Calculated properties

Compound; Space group; Case; Functional; Remark; Result
rhombohedral lithium metaniobate; R3c; B on the Li site (BLi); r2SCAN with HSE06 band edges; further charges may be stable; "no. of unpaired electrons for defect charge +2 0.00; no. of unpaired electrons for defect charge +1 1"
delafossite RhAgO2; -; Rh antisite on the Ag site (RhAg); r2SCAN with HSE06 band edges; further charges may be stable; no. of unpaired electrons for defect charge -1 1
ZrHf2C3; P-3m1; Hf–Zr antisite pair, charge: 0; r²SCAN; -; defect formation energy E_form of a closely spaced antisite pair 0.01 eV
Cu2Ti0.5La0.5In; Fm-3m; statistically disordered mixed crystal; r²SCAN; -; "mixing energy 31.3 meV atom⁻¹; regular solution parameter Ω 0.501 eV per shared site; crystallographic density Dx 7.91 g/cm3; relative volume deviation from Vegard's law 1.4 %"